## In5SbSe9, sheet, on the lattice of Bi5SbSe9
DFT-PBEsol results
ionisation energy: 5.74 eV

## ordered GeS0.5Se0.5, two-dimensional crystal
DFT-r2SCAN results
ionisation energy: 4.47 eV

## ordered MoS1.5Se0.5, two-dimensional crystal
HSE06@PBE results
remark: doubtful
ionisation energy: 5.65 eV

## arsenious sulfide, two-dimensional crystal
DFT-PBE results
ionisation energy: 5.58 eV

## GeSb2Se4, two-dimensional crystal
HSE06@PBE results
remark: doubtful
ionisation energy: 5.05 eV

## BiS3Sb, two-dimensional crystal
DFT (LDA) results
ionisation energy: 6.01 eV

## GeSe, sheet, +1.5% biaxial strain in its plane
r²SCAN+rVV10 results
ionisation energy: 4.59 eV

## aluminium nitride, two-dimensional crystal, uniaxially strained by +1.6% along a shortest lattice vector, transverse dimensions unchanged
DFT-PBE results
ionisation energy: 5.31 eV

## Sb2SnTe4, two-dimensional crystal, strained -0.8% along both in-plane axes
PBE+SOC results
ionisation energy: 4.78 eV

## Ti4SeS7, sheet, +1.5% uniaxial strain along a shortest lattice vector
HSEsol results
remark: doubtful: the cells may differ in a second way, such as a distortion that only some of them made, so their differences needn't come from the stated change
ionisation energy: 5.99 eV

## BiSbSe3, sheet
DFT-r2SCAN results
remark: doubtful
ionisation energy: 5.84 eV

## Pb2S3Sn2Te, two-dimensional crystal
rev-vdW-DF2 results
remark: doubtful
ionisation energy: 3.28 eV

## HfSe2Te2Zr, two-dimensional crystal
DFT-HSE06 results
remark: doubtful: the step to a band edge, which was taken from another method's bands, may not hold here
ionisation energy: 5.02 eV

## PtSe2, sheet, +1.5% biaxial strain in its plane
DFT-PBEsol results
ionisation energy: 5.71 eV

## tin(II) oxide, two-dimensional crystal, uniaxial ε = -3% along the shortest lattice translation
MS2 results
ionisation energy: 5.71 eV

## SSc2SeTe, two-dimensional crystal
HSE03 results
remark: doubtful
ionisation energy: 5.87 eV

## GaIn3Se2Te2, two-dimensional crystal, uniaxially strained in-plane by -2%, normal to a shortest lattice vector
DFT-PBEsol results
remark: doubtful
ionisation energy: 5.65 eV

## CdSe, sheet
optB88-vdW results
remark: doubtful
ionisation energy: 6.30 eV

## SSeZr, two-dimensional crystal
HSE06@PBE results
remark: doubtful
ionisation energy: 6.24 eV

## Bi3Sb3Se2STe6, sheet, +4.5% uniaxial strain in its plane, at right angles to a shortest lattice vector
TPSS results
remark: doubtful
ionisation energy: 5.91 eV

## Al2As3Bi2I3, two-dimensional crystal, in the unit cell of Bi2Al2As3Br3
optB88-vdW results
remark: doubtful
ionisation energy: 5.23 eV

## BiGeSbSe4, two-dimensional crystal
rev-vdW-DF2 results
remark: doubtful
ionisation energy: 5.12 eV

## Bi2GeSe2Te2, two-dimensional crystal
DFT (LDA) results
remark: doubtful
ionisation energy: 5.98 eV

## gallium monoselenide, two-dimensional crystal
HSE06@PBE results
ionisation energy: 6.28 eV

## PtSe4Sn, two-dimensional crystal
DFT-PBE results
ionisation energy: 5.41 eV

## Hf2S5SeTi, two-dimensional crystal, in the unit cell of Hf2ZrS5Se
DFT-HSE06 results
ionisation energy: 6.63 eV

## InGaSeTe, sheet
DFT-PBEsol results
remark: doubtful
ionisation energy: 5.07 eV

## Mo3S5Te, two-dimensional crystal
MS2 results
remark: doubtful
ionisation energy: 5.71 eV

## caesium fluoride, two-dimensional crystal
vdW-DF-cx results
ionisation energy: 4.84 eV

## PtS4Sn, two-dimensional crystal
rSCAN results
ionisation energy: 6.52 eV

## hafnium nitride bromide, two-dimensional crystal, strained +2% along both in-plane axes
revTPSS results
ionisation energy: 6.27 eV

## platinum disulphide, two-dimensional crystal
DFT-PBEsol results
ionisation energy: 6.35 eV